tetragonal rutile tin(IV) oxide, point defect C_Sn by G0W0 from r2SCAN + r2SCAN relaxation energies (remark: the host's gap may be too narrow; the carriers probably lie mostly on the host's atoms; not converged with the cell's size; not checked against measurements) → donor level (+/0) above Ev 1.13 eV